DFT results

Crystal, Symmetry, Theory, Density of states within about 0.2 eV of the Fermi level [states/eV per atom]
Fe2Li2PAs, "P4mm, tetragonal", DFT (LDA), 0.564
trizinc diarsenide, "Pn-3m, cubic", DFT-PBEsol, 0.196